Simulation summary

1. low-density a-InGaZnO4 model with ρ = 5.53 g·cm⁻³, O atom (bonded to 2 In, 1 Ga and 1 Zn; 3.57 Å from the defect) at an O vacancy (charge 0; the missing O was bonded to 2 In and 2 Ga; nearest metals Ga at 1.7 Å, In at 1.8 Å, In at 2.4 Å, Ga at 2.5 Å and In at 3.3 Å): r2SCAN meta-GGA (remark: not checked against measurements; a learned potential made the glass; with the core hole its sign may differ) initial-state oxygen 1s core-electron binding energy minus its mean value in the film without defects 0.02 eV, ΔEB(O 1s, initial state) with respect to the same site in the defect-free cell -0.16 eV